Calculated properties

[PBEsol on HSE06 geometries] wurtzite GaN (space group P63mc, hexagonal), pair made of Ge replacing Ga and Mn replacing Ga, charge 0, spin 5/2, about C1 symmetry, nucleus: Mn with 4 N at 2.06 to 2.11 Å, part of the defect and with the most spin (remark: transition-metal guests' couplings missed their lab check; the orbital term is left out, and may be large): isotropic part of the manganese-55 hyperfine interaction = -84.7 MHz, axial hyperfine constant b(⁵⁵Mn) (A∥ = A_iso + 2b) = -0.80 MHz